{"compound": "Sc₃HfTiN₅", "space_group": "R3m, rhombohedral", "method": "DFT (r2SCAN)", "polarization-dependent reflectance difference (555 nm) [points]": 5}
{"compound": "Zr₃TiO₄S₄", "space_group": "P4mm, tetragonal", "method": "hybrid DFT (HSE06)", "net magnetization [μ_B/atom]": 0.0}
{"compound": "In₄GaN₅", "space_group": "Pna2₁, orthorhombic", "method": "Meep, on r²SCAN with the gap of HSE06", "polarization extinction ratio (PER) of the wire grid at 193 nm [dB]": 46.0, "WGP transmittance at 193 nm [%]": 27}
{"compound": "Li₃Hf₅Co₃Ni₂Ge₅", "space_group": "C2, monoclinic", "method": "r²SCAN+rVV10", "bulk modulus B [GPa]": 154}
{"compound": "Tl4HgNb2O8", "space_group": "C2/m", "method": "hybrid DFT (HSE06)", "E_f [eV atom⁻¹]": -1.6}
{"compound": "Li₃AgTa₂Nb₂O₁₂", "space_group": "Pn3̄, cubic", "method": "hybrid DFT (HSE06)", "calculated energy gap [eV]": 3.7}
{"compound": "(001)-oriented TiVTc₄ surface", "space_group": "P4/mmm, tetragonal", "method": "DFT (PBEsol)", "E_surf [J/m2]": 3.2}
{"compound": "LiCuAsP₃", "space_group": "P2₁, monoclinic", "method": "hybrid DFT (HSE06)", "calculated energy gap [eV]": 1.5}
{"compound": "Ba₄Pt₃Si₁₆P₄", "space_group": "P4̄3n, cubic", "method": "DFT (r2SCAN)", "E_f [eV atom⁻¹]": -0.5}
{"compound": "Ti₂GeSi₃", "space_group": "C2, monoclinic", "system": "spin-orbit: if heavy", "method": "phonons alone in r²SCAN, at 300 K", "r2SCAN electron-phonon resistivity at 300 K, SOC-corrected where applicable [μΩ·cm]": 12.38, "r2SCAN electron mean free path at 300 K, including any spin-orbit correction [nm]": 11.3}
{"compound": "rhombohedral barium titanate", "method": "DFT (r2SCAN)", "hydrostatic charge constant (dh) [pC/N]": 23.5, "minimum principal converse piezoelectric coefficient d with the field along the polar axis [pC/N]": 5.4, "maximum shear piezoelectric coefficient [pC/N]": 331.0, "maximum thickness-shear electromechanical coupling coefficient k² [%]": 78.5, "clamped piezoelectric film sensing FoM [GV/m]": 10.1}
{"compound": "Ca4GeTe5", "space_group": "R-3m", "method": "r²SCAN+rVV10", "cell volume per atom [Å^3/atom]": 31}